* diffusion of the B interstitial or interstitialcy along the Σ9 (221)[1-10] symmetric tilt grain boundary in diamond-cubic Si, charge 0: DFT (r2SCAN) (remark: not checked against measurements) energy of segregation of the defect from the Si bulk (negative when exothermic) -1.03 eV